First-principles data

HSE06-D3(BJ)//r²SCAN+rVV10 gives bis(cyclopentadienyl)ruthenium adsorbed on amorphous Al2O3 slab terminated by 7.2 F per nm² (1.11 nm² supercell) (remark: not checked against measurements; one patch of a glass that a learned potential made; the slab has a lower form) a molecular E_ads, negative for exothermic adsorption of -1.09 eV.
HSE06-D3(BJ)//r²SCAN+rVV10 predicts that the reaction [C5H7O2]* + HfCpCl3 → Cl* + [C5H7O2]Hf(C5H5)Cl2* (HfCpCl3 = trichloro(cyclopentadienyl)hafnium) at a full inhibitor layer of acetylacetone (enol) (bound by Hacac + OH* → C5H7O2* + H2O; 3.3 per nm²), less one molecule per cell, on amorphous HfO2 film surface with an areal OH density of 6.7/nm² (1.19 nm² supercell) (remark: not checked against measurements; a higher saddle may lie on the way; an unconfirmed saddle; one patch of a glass that a learned potential made) has a transition-state energy relative to the separated reactants of 0.40 eV and a transition-state energy relative to the adsorbed state of 1.05 eV.
r²SCAN+rVV10 gives the reaction O-H* + MoCl5 → O-MoCl4* + HCl at a full inhibitor layer of octylphosphonic acid (bound by OctPO3H2 + OH* → PC8H18O3* + H2O; 4.1 per nm²), less one molecule per cell, on amorphous SiO2 film surface with an areal OH density of 4.1/nm² (1.45 nm² supercell) (remark: an unconfirmed saddle; one patch of a glass that a learned potential made; the reference layer relaxed to a lower form; the slab has a lower form) a reacting H···Cl separation at the transition state of 1.46 angstrom, a reacting Mo···O separation at the transition state of 2.09 angstrom, a reacting O···H separation at the transition state of 1.29 angstrom and a reacting Mo···Cl separation at the transition state of 3.10 angstrom.
rev-vdW-DF2//r²SCAN+rVV10 gives the reaction Hf(NMe2)4 → C8H23HfN4* + H* (by C-H scission; Hf(NMe2)4 = tetrakis(dimethylamido)hafnium) at a full inhibitor layer of imidazole (bound by imidazole → C3H3N2* + ½ H2; 6.1 per nm²), less one molecule per cell, on clean W(110) surface (1.48 nm² supercell) (remark: not checked against measurements; the inhibitors move aside, over an unknown barrier) a transition-state energy relative to the separated reactants of 0.96 eV, a transition-state energy relative to the adsorbed state of 1.98 eV and a shift of the transition-state energy by the inhibitor, inhibited less uninhibited surface, each at its best site of 4.00 eV.
transition-state theory on optB88-vdW//r²SCAN+rVV10 predicts that the reaction HfCp(OMe)3 → Hf(C5H5)(OMe)2* + OMe* (HfCp(OMe)3 = (cyclopentadienyl)trimethoxohafnium) at a full inhibitor layer of butanethiol (bound by BuSH → C4H9S* + ½ H2; 6.1 per nm²), less one molecule per cell, on clean Cu(111) surface (at a gas pressure of 10 Pa, in a 1.48 nm² simulation cell) (remark: not checked against measurements; the inhibitors move aside, over an unknown barrier; with estimated vibrations) has an Arrhenius Ea of the reaction from the adsorbed state at 250 °C of 2.99 eV, a base-10 logarithm of the unimolecular rate constant from the adsorbed state in s⁻¹ at 250 °C of -18.3 and a log10 of the forward rate per site in s⁻¹ at 250 °C, ignoring the reverse reaction of -23.5.
optB88-vdW//r²SCAN+rVV10 gives bis(ethylcyclopentadienyl)manganese adsorbed on clean Ru(0001) surface (1.01 nm² supercell) (remark: not checked against measurements; crowded by its periodic images; the adsorbed molecule has a nearly broken bond; the gas's spin state is unsure) a molecular E_ads, negative for exothermic adsorption of -4.07 eV.
transition-state theory on optB88-vdW//r²SCAN+rVV10 gives AlCl3 adsorbed on a full inhibitor layer of butanethiol (bound by BuSH → C4H9S* + ½ H2; 5.9 per nm²) on clean Mo(110) surface (1.54 nm² supercell) (remark: not checked against measurements; with estimated vibrations) an Arrhenius Ea for molecular desorption at 250 °C of 0.44 eV, a base-10 logarithm of the rate constant for desorption of the intact molecule in s⁻¹ at 150 °C of 10.8, a base-10 logarithm of the rate constant for desorption of the intact molecule in s⁻¹ at 250 °C of 11.8 and a base-10 logarithm of the rate constant for desorption of the intact molecule in s⁻¹ at 350 °C of 12.5.
optB88-vdW//r²SCAN+rVV10 predicts that the reaction Mo(cht)(CO)2* + H2 → Mo(cht)(CO)(H2)* + CO on amorphous MoO3 with 4.1 OH per nm² (a model of molybdenum's native oxide), carrying the product of Mo(cht)(CO)3 → Mo(cht)(CO)2* + CO (1.46 nm² supercell) (remark: not checked against measurements; from a constrained structure, not a true saddle; one patch of a glass that a learned potential made; the precursor's own reaction is doubtful) has a transition-state energy relative to the separated reactants of 0.57 eV.
transition-state theory on r²SCAN+rVV10 gives the reaction [CHO2]* + Mo(CO)6 → [CHO2]Mo(CO)5* + CO at a full inhibitor layer of HCOOH (bound by HCOOH → CHO2* + ½ H2; 5.6 per nm²) on clean TiN(100) surface (at a gas pressure of 10 Pa, in a 1.78 nm² simulation cell) (remark: not checked against measurements; from a constrained structure, not a true saddle; its electronic state is in doubt; with estimated vibrations) a lg(r_net / s⁻¹) per site, competing pathways excluded, T = 150 °C of -19.3, a lg(r_net / s⁻¹) per site, competing pathways excluded, T = 250 °C of -16.0 and a lg(r_net / s⁻¹) per site, competing pathways excluded, T = 350 °C of -13.7.
transition-state theory on optB88-vdW//r²SCAN+rVV10 predicts that the reaction [C4H9S]* + CoCp(CO)2 → [C4H9S]Co(C5H5)(CO)* + CO (CoCp(CO)2 = dicarbonyl(cyclopentadienyl)cobalt) at a full inhibitor layer of butanethiol (bound by BuSH → C4H9S* + ½ H2; 6.1 per nm²) on clean Co(0001) surface (at a gas pressure of 10 Pa, in a 1.47 nm² simulation cell) (remark: not checked against measurements; from a constrained structure, not a true saddle; the final products' energy is unknown; with estimated vibrations) has a lg(r_net / s⁻¹) per site, competing pathways excluded, T = 150 °C of -53.5, a lg(r_net / s⁻¹) per site, competing pathways excluded, T = 250 °C of -43.6 and a lg(r_net / s⁻¹) per site, competing pathways excluded, T = 350 °C of -36.8.
rev-vdW-DF2//r²SCAN+rVV10 gives the reaction N-H* + Hf(NMe2)4 → N-Hf(NMe2)3* + HNMe2 (Hf(NMe2)4 = tetrakis(dimethylamido)hafnium) on β-Si3N4(0001) (surface groups per nm²: 6.0 Si-H, 6.0 NH) (1.50 nm² supercell) (remark: not checked against measurements; the gaseous product is hardly bound there) a ΔEr for forming the adsorbed products from the non-interacting reactants of 0.23 eV.
r²SCAN+rVV10 predicts that the reaction HfCl4 → HfCl3* + Cl* at a full inhibitor layer of bis(dimethylamino)dimethylsilane (bound by SiMe2(NMe2)2 → SiC4H12N* + C2H6N*; 1.3 per nm²) on bare TaN(100) (cubic, distorted) (1.54 nm² supercell) (remark: the ideal slab's distortion is peculiar to this cell) has a net Bader charge of the reacting Ta atom at the TS of 1.78 e, a net Bader charge of the reacting N atom at the TS of -1.78 e, a net Bader charge of the reacting Hf atom at the TS of 2.30 e and a net Bader charge of the reacting Cl atom at the TS of -0.70 e.